{"formula": "Sc(cyclo[CCHCHCHCH])CpCl adsorbed on Al/Sc-terminated Al3Sc(111)", "xc": "rev-vdW-DF2", "Sc–Cl bond length in the adsorbate [Å]": 2.55}